Calculated properties

r2SCAN+rVV10 on rescaled rev-vdW-DF2 geometries run on In substituting for one N atom 0.8 Å below the N-terminated (10-11) surface of TaN in the ε phase, In relaxes off the site (remark: the same calculation in rev-vdW-DF2 missed its lab check on pure metals; reference state: metastable, as a structure with a displaced host atom lies over 1 eV lower) finished: segregation energy (from the like site 4.8 Å deep, negative if this site is favored) = -9.62 eV
r2SCAN ΔSCF on r2SCAN+rVV10 geometries run on adsorbate-free Cu(111), Cl atom (bonded to 3 Cu of the surface; one of 3 alike) of reacted BiCl3 (split into Bi (on Cu) and 3 × Cl (on Cu)), coverage 1.14 per nm² (remark: its lab check passed, but had no case like this; other products may be lower) finished: core-level Cl 2p3/2 binding energy (from the Fermi level, calibrated to one measured line) = 198.32 eV
rev-vdW-DF2//r2SCAN+rVV10 run on bulk MgF2 [P42/mnm], etch reaction MgF2(s) + NMe3(g) → MgF2(NMe3)(g) (remark: only r2SCAN+rVV10 has a lab check's verdict) finished: overall reaction energy per atom removed = 2.59 eV
TASK run on a Si dangling bond (backed by three N) with Sb in place of the Si near the interface of Si3N4 on the polar faces of GaN, 5.1 Å into the amorphous Si3N4 from interface 2, the N face, (000-1), of GaN against Si3N4 (remark: one site in one model; one charge is only metastable; the glass itself may hold the carrier; involves a charge at which the stack's own anions bond to each other; the carrier is trapped on other atoms nearby; the same calculation in HSE06 missed its lab check) finished: transition level above valence band of GaN (+2/+1) = 0.27 eV, transition level above valence band of GaN (+2/0) = 0.28 eV
RPBE ΔSCF on r2SCAN+rVV10 geometries run on adsorbate-free Pt(111), C atom (in C3H9Si; bonded to 3 H and Si; one of 3 alike) of reacted SiHMe3 (split into C3H9Si (on Pt) and H (on Pt)), coverage 0.94 per nm² (remark: its lab check passed, but had no case like this; other products may be lower) finished: core-level C 1s binding energy (from the Fermi level, calibrated to one measured line) = 283.08 eV
r2SCAN+rVV10//rev-vdW-DF2 run on reaction AlH2(Me-amd)* → AlH(Me-amd)* + H* on Al-terminated NiAl(100), Me-amd: N,N'-dimethylacetamidinate (remark: this method puts whole depositions too far uphill) finished: reaction energy (each species adsorbed separately) = 0.20 eV
DFT-HSE06 run on film of Hf0.5Zr0.5O2 on SiO2-covered Si(001), Zr atom (bonded to 6 O at 2.03 to 2.28 Å and 1 H at 2.05 Å; bonded to the added H; 5.0 Å into the amorphous Hf0.5Zr0.5O2 from the SiO2/Hf0.5Zr0.5O2 interface nearest the channel's upper face) at interstitial H (charge -1; 4.7 Å into the amorphous Hf0.5Zr0.5O2 from the SiO2/Hf0.5Zr0.5O2 interface nearest the channel's lower face) in a stack (remark: one small model of the interface) finished: intrinsic-atomic-orbital (IAO) charge of Zr (ground state) = 1.54 e
detailed balance with unit sticking on rev-vdW-DF2 run on SiH3OC(CF3)(CHC(CF3)(O)) surface species on Rh(100) (remark: this method missed its lab check on binding energies; some starts fell apart, so it may be short-lived) finished: log10 of the desorption rate constant in s⁻¹ (200 °C) = -8.8, log10 of the desorption rate constant in s⁻¹ (300 °C) = -3.8, log10 of the desorption rate constant in s⁻¹ (400 °C) = -0.4
rev-vdW-DF2//r2SCAN+rVV10 run on α-cristobalite SiO2(101) surface with 4.9 single silanol groups/nm², reaction O-SiH2Me* + NH3 → O-SiHMe(NH2)* + H2 (co-reactant's ligand exchange; following O-H* + SiH3Me → O-SiH2Me* + H2; the grafted Si is bonded to one O of the surface), 1.63 nm² cell (remark: r2SCAN+rVV10 missed its lab check on barriers; a higher saddle may lie on the way) finished: activation barrier (from the adsorbed state) = 1.30 eV, transition-state energy (relative to the separated reactants) = 0.56 eV, reverse barrier (from the adsorbed products) = 1.53 eV
LAK ΔSCF on r2SCAN geometries run on amorphous multicomponent oxide with In, Ga and Zn cations in a mole ratio of 3:2:1, random atom, defect-free (remark: not checked against measurements; a learned potential made the glass) finished: core-level Zn 2p binding-energy shift (relative to its element's mean in the defect-free film, mean over 16 sites) = -0.01 eV, core-level Zn 2p binding-energy shift (relative to its element's mean in the defect-free film, lowest of 16 sites) = -0.48 eV, core-level Zn 2p binding-energy shift (relative to its element's mean in the defect-free film, highest of 16 sites) = 0.31 eV, scatter (1σ) of the core-level Zn 2p binding-energy shift (over 16 sites) = 0.22 eV, core-level Zn 2p binding-energy shift (relative to its element's mean in the defect-free film, mean over the 9 sites where it's bonded to 4 O) = 0.09 eV, core-level Zn 2p binding-energy shift (relative to its element's mean in the defect-free film, mean over the 6 sites where it's bonded to 5 O) = -0.17 eV
DFT-r2SCAN run on beta-silicon nitride [P63/m, no. 176], Al substituting for Si neighboring a H interstitial defect (Al_Si–H_i), net spin 0 μB at charge 0 and 1 μB at charge -1, in a metastable form at charge 0 (remark: a lower electronic state was found; one charge is never the lowest (negative U); one vibration describes it poorly; from an extrapolated curve; such barriers missed their lab check, and real ones can be far lower) finished: classical capture barrier from the configuration-coordinate curves (electron capture at charge 0) = 0.36 eV, Marcus capture barrier (electron capture at charge 0) = 0.32 eV, Marcus capture barrier (hole capture at charge -1) = 0.02 eV
LC-ωPBE-D3(BJ)/SMD//B3LYP-D4 with no outer waters and a literature proton hydration energy run on the aqueous equilibrium [B(C3H3O4)(OH)2(H2O)] ⇌ [B(C3H2O4)(OH)2]⁻ + H2O + H⁺, ligand, in any protonation state: malonate (remark: the same calculation in ωB97M-V/SMD missed its lab check; the method's mean absolute error on like measurements is 4.1 log units) finished: pKa at 25 °C = -6.1
r2SCAN ΔSCF on HSE06 geometries run on SiO2 on Si(001), O atom (bonded to 1 Si at 1.62 Å and 1 Sb at 1.98 Å with an angle of 135°; bonded to the added Sb; 1.7 Å into the amorphous SiO2 from the interface) at a Si dangling bond (backed by three O) with Sb in place of the Si (charge 0; 3.0 Å into the amorphous SiO2 from the interface) in a stack (remark: atoms' shifts narrowly missed their lab check; one small model of the interface) finished: core-level O 1s binding-energy shift (relative to the same atom without the defect) = -0.87 eV
optB88-vdW//rev-vdW-DF2 run on reaction TiCl4(g) + 1/2 H2(g) + NH3(g) → TiN(s) + 4 HCl(g) (remark: this method missed its lab check, putting depositions too far uphill) finished: electronic reaction energy = 1.97 eV, reaction free energy with each gas at 1 bar (200 °C) = 0.87 eV, reaction free energy with each gas at 1 bar (300 °C) = 0.70 eV, reaction free energy with each gas at 1 bar (400 °C) = 0.52 eV
DFT-r2SCAN run on amorphous In-Ga-Zn oxide (In:Ga:Zn = 1:3:6), hydroxyl's O at an O vacancy holding two H (charge +2) (remark: such values missed their lab check; a learned potential made the glass; some sites aren't minima in HSE06; some sites include a lasting rearrangement of the glass) finished: size of the quadrupole coupling C_Q of ¹⁷O (mean over 8 sites) = 5.50 MHz, size of the quadrupole coupling C_Q of ¹⁷O (lowest of 8 sites) = 4.34 MHz, size of the quadrupole coupling C_Q of ¹⁷O (highest of 8 sites) = 7.38 MHz, scatter (1σ) of the size of the quadrupole coupling C_Q of ¹⁷O (over 8 sites) = 1.13 MHz
DFT-HSE06 run on diamond cubic silicon [Fd-3m, no. 227], substitutional Ga impurity neighboring a substitutional S impurity (GaSi–SSi), charge 0, spin 1/2, about C3v symmetry, nucleus: Si with 3 Si at 2.35 Å and 1 S at 2.39 Å, with the most spin, mean of 3 alike (remark: probably depends on the cell's size; the isotropic part lacks core polarization) finished: principal ²⁹Si hyperfine value (smallest in size) = -20.7 MHz, principal ²⁹Si hyperfine value (middle in size) = -20.8 MHz, principal ²⁹Si hyperfine value (largest in size) = -53.9 MHz